Calculated properties

DFT-PBEsol gives Ba3W2O9 (space group #167) a formation energy from the elements of -2.74 eV atom⁻¹.
DFT-r2SCAN predicts that a neutral Ti vacancy (next to 5 Nb and 5 Ti) in Ti3Nb2 (space group #139) (25-atom cell, Nb-rich growth conditions) has a formation energy E_f of 1.58 eV.